Ca3P3N7 (P2/c)
functional: DFT (r2SCAN)
strongest infrared line: 965 cm-1
strongest infrared line's intensity: 2886 km/mol
total infrared intensity: 15494 km/mol
highest polar longitudinal frequency: 1215 cm-1

CaV2O6 (C2/m)
functional: DFT (r2SCAN)
strongest infrared line: 487 cm-1
strongest infrared line's intensity: 2347 km/mol
total infrared intensity: 9039 km/mol
highest polar longitudinal frequency: 1051 cm-1

RbB3O5 (P212121)
functional: DFT (r2SCAN)
strongest infrared line: 964 cm-1
strongest infrared line's intensity: 771 km/mol
total infrared intensity: 7393 km/mol
highest polar longitudinal frequency: 1497 cm-1

Sr3Ga2P4 (C2/c)
functional: DFT (r2SCAN)
strongest infrared line: 255 cm-1
strongest infrared line's intensity: 1093 km/mol
total infrared intensity: 4596 km/mol
highest polar longitudinal frequency: 358 cm-1

BaPd(PO4)2 (C2/m)
functional: DFT (r2SCAN)
strongest infrared line: 877 cm-1
strongest infrared line's intensity: 4006 km/mol
total infrared intensity: 11371 km/mol
highest polar longitudinal frequency: 1161 cm-1

Ba2Zn2B6O13 (P-1)
functional: DFT (r2SCAN)
strongest infrared line: 1219 cm-1
strongest infrared line's intensity: 3443 km/mol
total infrared intensity: 17651 km/mol
highest polar longitudinal frequency: 1508 cm-1

Cd5OS4 (I-4m2)
functional: DFT (r2SCAN)
strongest infrared line: 233 cm-1
strongest infrared line's intensity: 1551 km/mol
total infrared intensity: 3560 km/mol
highest polar longitudinal frequency: 395 cm-1

MgZnO2 (P3m1)
functional: DFT (r2SCAN)
strongest infrared line: 292 cm-1
strongest infrared line's intensity: 949 km/mol
total infrared intensity: 2268 km/mol
highest polar longitudinal frequency: 737 cm-1

orthorhombic inverse perovskite Ca3GeO (Pnma)
functional: DFT (r2SCAN)
strongest infrared line: 335 cm-1
strongest infrared line's intensity: 716 km/mol
total infrared intensity: 3643 km/mol
highest polar longitudinal frequency: 429 cm-1

SeO2 (P42/mbc)
functional: r2SCAN+rVV10 and r2SCAN
strongest infrared line: 504 cm-1
strongest infrared line's intensity: 581 km/mol
total infrared intensity: 2320 km/mol
highest polar longitudinal frequency: 945 cm-1

BaNi2(AsO4)2 (R-3)
functional: r2SCAN+U and HSE06
strongest infrared line: 751 cm-1
strongest infrared line's intensity: 2329 km/mol
total infrared intensity: 6475 km/mol
highest polar longitudinal frequency: 908 cm-1

Ag2CdGeS4 (I-42m)
functional: DFT (r2SCAN)
strongest infrared line: 354 cm-1
strongest infrared line's intensity: 787 km/mol
total infrared intensity: 2006 km/mol
highest polar longitudinal frequency: 392 cm-1